First-principles data

When Mg4CdS5 (P3m1) is calculated with r2SCAN, the energy above hull is 21 meV/atom, the cohesive energy is 3.75 eV/atom and the density is 2.65 g/cm³.

We ran r2SCAN+rVV10 on SSeSn (P6$_3$mc) and found that its energy above hull is 15 meV/atom, its cohesive energy is 3.55 eV/atom, its density is 5.13 g/cm³ and its formation energy with spin-orbit coupling is -0.462 eV/atom.